a-In–Ga–Zn–O with cation ratio In:Ga:Zn = 1:4:1, O atom (neighbours Ga at 1.92 Å (which has 4 O), Zn at 2.13 Å (4 O), In at 2.14 Å (6 O), In at 2.16 Å (5 O); 3.77 Å from the defect) at an O vacancy holding two H (charge 0; as two H on metals; the missing O was bonded to 2 Ga and 1 Zn; nearest metals Ga at 1.8 Å, Ga at 2.4 Å, Zn at 2.6 Å, Ga at 3.0 Å and Ga at 3.6 Å) / HSE06 ΔSCF on r2SCAN geometries (remark: not checked against measurements; a learned potential made the glass; includes a lasting rearrangement of the glass) / O 1s core-level shift (CLS) from the mean O binding energy in the pristine film: 0.42 eV
N2H4* dissociation to 2 NH2* on the Ir(211) surface covered with 9.1 NH per nm², 1.09 nm² cell / rev-vdW-DF2 (remark: the barrier may be too high, as the path starts above the reactants' lowest state; the saddle has no imaginary mode on a rigid slab; the layer rearranges into a higher form than its reference, and a lower one may exist; the barrier may be too low, as DFT didn't follow the whole path) / d(N–N) at the saddle point for the bond being cleaved: 2.17 angstrom / net atomic Bader charges summed over the adsorbate in the transition state: -0.14 e / ZPE correction to the forward barrier: -0.14 eV
monoclinic HfO2 (P21/c), Sn on Hf's site next to Ta on Hf's site, net spin 0 μB at charge +1 and 1 μB at charge 0, in a metastable form at charge 0 / HISS (remark: one charge is never the lowest (negative U); from an extrapolated curve; such barriers missed their lab check, and real ones can be far lower) / electron capture barrier Eb (classical, CCD, initial charge state q = +1): 0.06 eV
a-Ga-Zn-O (cation ratio Ga:Zn = 1:2), Zn atom (bonded to 3 O; to 4 O without the defect; 2.31 Å from the defect) at an O vacancy holding two H (charge +2; as one H on metal and a hydroxyl; the missing O was bonded to 1 Ga and 3 Zn; nearest metals Ga at 1.7 Å, Zn at 2.1 Å, Zn at 2.3 Å, Zn at 2.9 Å and Ga at 3.4 Å) / r2SCAN (remark: such values missed their lab check; a learned potential made the glass) / ⁶⁷Zn quadrupolar coupling constant C_Q: 47.0 MHz / asymmetry parameter of the nuclear quadrupole interaction: 0.39
bare GaN (10-10) substrate, Cl atom (in Cl3Si; bonded to Si, and to Ga of the surface) of reacted SiCl4 (split into Cl3Si (on Ga and N) and Cl (on Ga)), coverage 1.01 per nm² / r2SCAN ΔSCF on r2SCAN+rVV10 geometries (remark: not checked against measurements; other products may be lower) / ΔBE(Cl 2p3/2) vs. Cl bonded to Si in SiCl4(g): -1.28 eV / initial-state contribution to the Cl 2p3/2 core-level shift relative to Cl bonded to Si in gas-phase SiCl4: 0.50 eV / final-state contribution to the Cl 2p3/2 core-level shift relative to Cl bonded to Si in gas-phase SiCl4: -1.78 eV
ZrO2(001) (monoclinic, clean surface), etch step *ZrBr2 + HBr(g) → *ZrBr2-Br + H (on 1 O), where Br is shared with Zr (HBr splitting its H-Br bond; once the site has reacted with 2 HBr), 1.07 nm² cell / rev-vdW-DF2//r2SCAN+rVV10 (remark: not checked against measurements; a barrierless path may exist; the molecule first splits at other atoms; the product isn't quite the equation's; the saddle may be that of another motion; the surface is metastable, as it has a lower form) / reverse activation barrier measured from an intermediate state: 0.26 eV
reaction Mo((CH3)3CN)2(N(CH3)2)2* → Mo((CH3)3CN)2(CH3NCH2)(N(CH3)2)* + H* on Mo(321) precovered with 3.0 N(CH3)2 per nm², 1.67 nm² cell / RPBE//rev-vdW-DF2 (remark: the program warned about an electronic state; an adsorbed state may be short-lived; further bonds break past the saddle; the reactant is unbound in this method, so this means little) / ETS − EIS, with the adsorbed reactant as initial state: 7.12 eV
bare Cu(111), reaction Me* + H* → CH4 (ligand's removal by adsorbed hydrogen; following CH4 → Me* + H*), 0.88 nm² cell / RPBE//r2SCAN+rVV10 (remark: not checked against measurements) / activation energy barrier (Ea): 0.67 eV / reverse reaction barrier relative to the adsorbed product state: 1.84 eV
rutile GeO2 (P42/mnm) containing 1.5×10²¹ cm⁻³ substitutional Mo on Ge sites (4.17% site fraction), periodic array of neutral dopants, at the undoped r2SCAN lattice, no spin-orbit coupling / TASK on r2SCAN geometries (remark: not checked against measurements) / computed average energy of the third-lowest majority-spin impurity band within the band gap, referenced to the valence band maximum: 2.84 eV / computed bottom of the third-lowest majority-spin impurity band in the gap (above the valence band edge): 2.82 eV / computed top of the third-lowest majority-spin impurity band in the gap (above the valence band edge): 2.86 eV / fractional occupation of the third-lowest majority-spin gap-state band: 0.0 % / share on Mo of the third-lowest majority-spin impurity band in the gap: 76 % / share on Mo's neighbors of the third-lowest majority-spin impurity band in the gap: 20 %
a-In–Ga–Zn–O with cation ratio In:Ga:Zn = 1:3:6, In atom (bonded to 6 O; 3.56 Å from the defect) at interstitial H (charge -1; as a hydroxyl; nearest metals Zn at 2.6 Å, Zn at 2.6 Å, Zn at 2.6 Å, Ga at 2.6 Å and Zn at 2.8 Å) / HSE06 on r2SCAN geometries (remark: such values missed their lab check, which had only other elements; a learned potential made the glass; it may ionize in a larger cell; metals trap two of the electrons, and in HSE06 such forms are almost never as stable as charge +1; includes a lasting rearrangement of the glass) / ¹¹⁵In quadrupole coupling C_Q (eQV_zz/h): -274 MHz
Rh(acac)3* → Rh(CH3C(O)CHC(CH2)O)(acac)2* + H* step on rhodium (211) bearing 5.6 adsorbed CO per nm², 1.78 nm² cell, acac: acetylacetonate / rev-vdW-DF2 (remark: this method missed its lab check on clean surfaces' barriers) / ETS − EIS, with the adsorbed reactant as initial state: 0.45 eV / ΔETS relative to the clean surface (gas-phase reference for both): 0.41 eV
aqueous [Cd(C2H3O2)2(H2O)3] complex, distorted octahedral, singlet, ligand bound by 3 carboxyl O; ligand, in any protonation state: acetate / B3LYP-D4/C-PCM with no outer waters / largest harmonic vibrational wave number ν̃: 3828 1/cm
cubic Sc2O3 (Ia-3), Ba on Sc's site, on the 8a site with 6 O neighbours at a mean 2.12 Å, with the pure elements as reservoirs / rev-vdW-DF2 with HSE06 band edges (remark: not converged with the cell's size; not checked against measurements) / defect formation energy at mid-gap: 4.70 eV / most stable charge state with the Fermi level at midgap: -1 e
beta-gallium sesquioxide, defect pair of Ga-site Mg and O-site S, charge 0, spin 1/2, on the O site with 3 Ga at a mean 1.91 Å and the Ga site with 6 O at a mean 2.00 Å, about C1 symmetry, nucleus: Ga with 4 O at 1.82 to 1.88 Å, 2.89 Å from the atom with the most spin / HSE06 (remark: this charge is never the stable one; the isotropic part lacks core polarization) / principal value of A(⁶⁹Ga) closest to zero: -35.3 MHz / middle principal value of A(⁶⁹Ga) by magnitude: -36.1 MHz / ⁶⁹Ga A-tensor eigenvalue of largest magnitude: -38.5 MHz
short-circuited TiN(111)/Pca2_1-Hf0.5Zr0.5O2(001)/TiN(111) heterostructure with each electrode terminated by its Ti plane, 8 cation planes thick, ordered alloy, rock-salt TiN strained to fit the film, abrupt single-domain model, polarization counted from cubic fluorite, with 1/2 O removed and 1/2 F added for each outermost cation at its top interface, polarized away from the top interface / r2SCAN+rVV10 (remark: not checked against measurements; the film became distorted at an interface) / normalized out-of-plane polarization P/P_bulk in the middle of the film: 90 %
InGaZnO4 (indium gallium zinc oxide) (P2/m, #10), defect pair of Ga-site Sn and a vacant Ga site, with its cations ordered, net spin 1 μB at charge +1 and 2 μB at charge 0, in a metastable form at charge +1 / HISS + one-dimensional multiphonon theory with HSE06 coupling (remark: may be a broken-symmetry spin state; one charge is never the lowest (negative U); the spin is unsure; other routes probably dominate; such values missed their lab check badly, and real capture can be far faster) / σp(T = 300 K) for direct multiphonon capture of a hole at a defect of charge 0: 1.3e-16 cm²